Within r2SCAN meta-GGA, rhombohedral CuNO₃ (cuprous nitrate) (R3̄c) is found to have an electron density of states mass of 3.4 m_e, an effective density of conduction states at 300 K of 1.6e+20 per cm³, a distance to the next conduction band of 0.00 eV, a hole mass of 2.7 m_e, a hole density of states mass of 4.1 m_e and an effective density of valence states at 300 K of 2.1e+20 per cm³.

monoclinic rubidium sodium indium bromide (RbNaIn₂Br₄) (P2/m) was studied in r²SCAN+rVV10, where its electron density of states mass equals 0.86 m_e, its effective density of conduction states at 300 K equals 2e+19 per cm³, its distance to the next conduction band equals 0.52 eV, its hole mass equals 2.2 m_e, its hole density of states mass equals 3.1 m_e and its effective density of valence states at 300 K equals 1.4e+20 per cm³.

Within r²SCAN+rVV10, stibnite Sb2S3 (Pnma) is found to have an electron density of states mass of 1.6 m_e, an effective density of conduction states at 300 K of 4.9e+19 per cm³, a distance to the next conduction band of 0.00 eV, a hole mass of 1.0 m_e, a hole density of states mass of 1.1 m_e and an effective density of valence states at 300 K of 3.1e+19 per cm³.

Within r2SCAN meta-GGA, rhombohedral SnNb₃(PO₄)₆ (R3) is found to have an electron density of states mass of 5.7 m_e, an effective density of conduction states at 300 K of 3.4e+20 per cm³, a distance to the next conduction band of its spin of 0.03 eV, a distance to the conduction bottom of the other spin of 0.12 eV, a hole mass of 11 m_e and a hole density of states mass of 8.6 m_e.

monoclinic potassium lithium lead oxide (K₃LiPb₂O₆) (C2/m) was studied in r2SCAN meta-GGA, where its electron density of states mass equals 0.42 m_e, its effective density of conduction states at 300 K equals 6.8e+18 per cm³, its distance to the next conduction band equals 2.34 eV, its hole mass equals 4.0 m_e, its hole density of states mass equals 15 m_e and its effective density of valence states at 300 K equals 1.4e+21 per cm³.

Within r²SCAN+rVV10, orthorhombic cesium potassium indium arsenide (Cs₂KInAs₂) (Ibam) is found to have an electron density of states mass of 0.19 m_e, an effective density of conduction states at 300 K of 2e+18 per cm³, a distance to the next conduction band of 0.53 eV, a hole mass of 1.5 m_e, a hole density of states mass of 2.5 m_e and an effective density of valence states at 300 K of 1e+20 per cm³.

trigonal IrSF (P3m1) was studied in r²SCAN+rVV10, where its electron density of states mass equals 7.0 m_e, its effective density of conduction states at 300 K equals 4.6e+20 per cm³, its distance to the next conduction band equals 1.10 eV, its hole mass equals 1.0 m_e, its hole density of states mass equals 1.3 m_e and its effective density of valence states at 300 K equals 3.8e+19 per cm³.

Within r2SCAN meta-GGA, orthorhombic strontium indium titanium sulfide (Sr₂InTiS₅) (Cmc2₁) is found to have an electron density of states mass of 14 m_e, an effective density of conduction states at 300 K of 1.3e+21 per cm³, a distance to the next conduction band of its spin of 0.18 eV, a hole mass of 9.4 m_e, a hole density of states mass of 13 m_e and an effective density of valence states at 300 K of 1.2e+21 per cm³.

RbNaAuAs (P21/m) was studied in r²SCAN+rVV10, where its electron density of states mass equals 0.33 m_e, its effective density of conduction states at 300 K equals 4.7e+18 per cm³, its distance to the next conduction band equals 0.89 eV, its hole mass equals 1.1 m_e, its hole density of states mass equals 1.4 m_e and its effective density of valence states at 300 K equals 4.2e+19 per cm³.

Within r²SCAN+U, monoclinic potassium calcium uranium oxide (K₃Ca₂UO₆) (C2/m) is found to have an electron density of states mass of 10 m_e, an effective density of conduction states at 300 K of 8.4e+20 per cm³, a distance to the next conduction band of its spin of 0.00 eV, a distance to the conduction bottom of the other spin of 0.12 eV, a hole density of states mass of 27 m_e and an effective density of valence states at 300 K of 3.4e+21 per cm³.

cubic Ag₃CrO₄F (P4̄3m) was studied in r2SCAN meta-GGA, where its electron density of states mass equals 4.3 m_e, its effective density of conduction states at 300 K equals 2.2e+20 per cm³, its distance to the next conduction band equals 0.00 eV, its hole mass equals 1.4 m_e, its hole density of states mass equals 3.1 m_e and its effective density of valence states at 300 K equals 1.4e+20 per cm³.

monoclinic Ca₄GeBr₄ (C2/m) was studied in r²SCAN+rVV10, where its electron density of states mass equals 0.72 m_e, its effective density of conduction states at 300 K equals 1.5e+19 per cm³, its distance to the next conduction band equals 0.65 eV, its hole mass equals 0.75 m_e, its hole density of states mass equals 2.0 m_e and its effective density of valence states at 300 K equals 6.9e+19 per cm³.